First-principles data

| Formula | System | Method | Remark | Result |
|---|---|---|---|---|
| interstitial O in amorphous Ga2O3 | - | HISS | a learned potential made the glass; not checked against measurements, and a related check on crystals missed | standard deviation over sites of the transition level (0/-2) 0.19 eV; standard deviation over sites of the transition level above valence band (0/-2) 0.23 eV |
| dried amorphous SiO2, with strained, exposed Si and 1.4 free OH per nm² | Mg atom (bonded to 6 C, and to O of the surface) of intact adsorbed MgCp2, coverage 0.69 per nm² | r²SCAN on r²SCAN+rVV10 geometries | one small patch, and a learned potential made the glass; the surface is metastable, as it has a lower form; partly dissociated, with a bond stretched by over 18%; at best metastable, as a reacted form is lower | Bader charge of Mg (ground state) 1.66 e; Bader charge of Mg (with the core hole, counting its charge) 2.09 e; adsorbate's gain of Bader electrons with the core hole (which overstates the charge transfer) 0.14 |